Calculated properties

[collision-limit rate theory on ωB97M-V//ωB97X-D3(BJ)] gas-phase ligand exchange Ni(tmeda)Cl2 + Al(C2H5)3 → Ni(tmeda)(C2H5)Cl + Al(C2H5)2Cl, tmeda: tetramethylethylenediamine (remark: not checked against measurements; no saddle was found, and the real rate may be far lower; a ground state's spin is unsure): log₁₀ of the upper-bound fraction of reactive collisions at 100 °C (infinite-pressure limit) = -2.9, log₁₀ of the upper-bound fraction of reactive collisions at 200 °C (infinite-pressure limit) = -2.2, log₁₀ of the upper-bound fraction of reactive collisions at 300 °C (infinite-pressure limit) = -1.8, log₁₀ of the upper-bound fraction of reactive collisions at 400 °C (infinite-pressure limit) = -1.5
[collision-limit rate theory on ωB97M-V//ωB97X-D3(BJ)] protolytic elimination of HF from Hf(OH)2F2 + H2O to form Hf(OH)3F in the gas phase (remark: this method missed its lab check on rates; no saddle was found, and the real rate may be far lower): log₁₀ of the upper-bound fraction of reactive collisions at 100 °C (infinite-pressure limit) = -6.9, log₁₀ of the upper-bound fraction of reactive collisions at 200 °C (infinite-pressure limit) = -5.4, log₁₀ of the upper-bound fraction of reactive collisions at 300 °C (infinite-pressure limit) = -4.4, log₁₀ of the upper-bound fraction of reactive collisions at 400 °C (infinite-pressure limit) = -3.7
[collision-limit rate theory on ωB97M-V//ωB97X-D3(BJ)] protolytic elimination of HF from HfF4 + CH3CH2OH to form Hf(CH3CH2O)F3 in the gas phase (remark: this method missed its lab check on rates; no saddle was found, and the real rate may be far lower): log₁₀ of the upper-bound fraction of reactive collisions at 100 °C (infinite-pressure limit) = -3.8, log₁₀ of the upper-bound fraction of reactive collisions at 200 °C (infinite-pressure limit) = -3.0, log₁₀ of the upper-bound fraction of reactive collisions at 300 °C (infinite-pressure limit) = -2.6, log₁₀ of the upper-bound fraction of reactive collisions at 400 °C (infinite-pressure limit) = -2.2
[collision-limit rate theory on ωB97M-V//ωB97X-D3(BJ)] ligand exchange between RuCl2(CO)3 and SiH3N(CH3)2 to give Ru(N(CH3)2)Cl(CO)3 and SiH3Cl in the gas phase (remark: not checked against measurements; no saddle was found, and the real rate may be far lower; the pair may be trapped as a complex): log₁₀ of the upper-bound fraction of reactive collisions at 100 °C (infinite-pressure limit) = -2.1, log₁₀ of the upper-bound fraction of reactive collisions at 200 °C (infinite-pressure limit) = -1.9, log₁₀ of the upper-bound fraction of reactive collisions at 300 °C (infinite-pressure limit) = -1.8, log₁₀ of the upper-bound fraction of reactive collisions at 400 °C (infinite-pressure limit) = -1.8
[collision-limit rate theory on ωB97M-V//ωB97X-D3(BJ)] ligand-exchange pathway from HfCl4 + Ga(CH3)3 to Hf(CH3)Cl3 + Ga(CH3)2Cl in the gas phase (remark: not checked against measurements; no saddle was found, and the real rate may be far lower): log₁₀ of the upper-bound fraction of reactive collisions at 100 °C (infinite-pressure limit) = -3.6, log₁₀ of the upper-bound fraction of reactive collisions at 200 °C (infinite-pressure limit) = -2.6, log₁₀ of the upper-bound fraction of reactive collisions at 300 °C (infinite-pressure limit) = -1.9, log₁₀ of the upper-bound fraction of reactive collisions at 400 °C (infinite-pressure limit) = -1.5
[collision-limit rate theory on ωB97M-V//ωB97X-D3(BJ)] ligand-exchange pathway from Sc(C2H5)Br2 + Zn(C2H5)2 to Sc(C2H5)2Br + Zn(C2H5)Br in the gas phase (remark: not checked against measurements; no saddle was found, and the real rate may be far lower): log₁₀ of the upper-bound fraction of reactive collisions at 100 °C (infinite-pressure limit) = -6.8, log₁₀ of the upper-bound fraction of reactive collisions at 200 °C (infinite-pressure limit) = -5.4, log₁₀ of the upper-bound fraction of reactive collisions at 300 °C (infinite-pressure limit) = -4.5, log₁₀ of the upper-bound fraction of reactive collisions at 400 °C (infinite-pressure limit) = -3.9
[collision-limit rate theory on ωB97M-V//ωB97X-D3(BJ)] the gas-phase protolysis HfF4 + (CH3)3CNH2 → Hf((CH3)3CNH)F3 + HF (remark: this method missed its lab check on rates; no saddle was found, and the real rate may be far lower): log₁₀ of the upper-bound fraction of reactive collisions at 100 °C (infinite-pressure limit) = -14.2, log₁₀ of the upper-bound fraction of reactive collisions at 200 °C (infinite-pressure limit) = -11.4, log₁₀ of the upper-bound fraction of reactive collisions at 300 °C (infinite-pressure limit) = -9.6, log₁₀ of the upper-bound fraction of reactive collisions at 400 °C (infinite-pressure limit) = -8.3
[collision-limit rate theory on ωB97M-V//ωB97X-D3(BJ)] ligand-exchange pathway from CoCl2 + Zn(C2H5)2 to Co(C2H5)Cl + Zn(C2H5)Cl in the gas phase (remark: not checked against measurements; no saddle was found, and the real rate may be far lower; the pair may be trapped as a complex): log₁₀ of the upper-bound fraction of reactive collisions at 100 °C (infinite-pressure limit) = -0.3, log₁₀ of the upper-bound fraction of reactive collisions at 200 °C (infinite-pressure limit) = -0.2, log₁₀ of the upper-bound fraction of reactive collisions at 300 °C (infinite-pressure limit) = -0.1, log₁₀ of the upper-bound fraction of reactive collisions at 400 °C (infinite-pressure limit) = -0.1